With r2SCAN, we obtain for orthorhombic Zn2BaO3 (space group Cmc21) a volumetric mass density of 5.87 g/cc, a ΔE vs. competing phases of 8 meV atom⁻¹ and a cohesive energy (E_coh) of 4.30 eV per atom.
Calculations on Cu2ZnSiTeSe3 (space group Cm) with r2SCAN yield a volumetric mass density of 5.42 g/cc, a ΔE vs. competing phases of 30 meV atom⁻¹ and a cohesive energy (E_coh) of 3.38 eV per atom.
Calculations on tetragonal SnHgTl2S4 (space group I-42m) with r²SCAN+rVV10 yield a volumetric mass density of 6.98 g/cc, a ΔE vs. competing phases of 15 meV atom⁻¹ and a cohesive energy (E_coh) of 3.09 eV per atom. When SnHgTl2S4 (I-42m) is measured, the density is 6.876 g/cm³ (tetragonal, calculated from X-ray cell).
Calculations on trigonal Zn2CaF6 (space group P-31m) with r2SCAN yield a volumetric mass density of 4.06 g/cc, a ΔE vs. competing phases of 17 meV atom⁻¹ and a cohesive energy (E_coh) of 4.27 eV per atom.
With r2SCAN, we obtain for MgCr4Se8 (space group F-43m) a volumetric mass density of 5.02 g/cc, a ΔE vs. competing phases of 46 meV atom⁻¹, a cohesive energy (E_coh) of 3.59 eV per atom and a N(EF) of 0.16 per eV per atom.
With r²SCAN+rVV10, we obtain for tetragonal In3Ba7O2 (space group I4/mmm) a volumetric mass density of 5.22 g/cc, a ΔE vs. competing phases of 68 meV atom⁻¹, a cohesive energy (E_coh) of 3.66 eV per atom and a N(EF) of 0.50 per eV per atom.
Calculations on triclinic BaAs2S4 (space group P1) with r²SCAN+rVV10 yield a volumetric mass density of 3.84 g/cc, a ΔE vs. competing phases of 69 meV atom⁻¹ and a cohesive energy (E_coh) of 3.78 eV per atom.
With rev-vdW-DF2, we obtain for rhombohedral Sr4Te3 (space group R-3m) a volumetric mass density of 4.32 g/cc, a ΔE vs. competing phases of 59 meV atom⁻¹ and a N(EF) of 0.23 per eV per atom.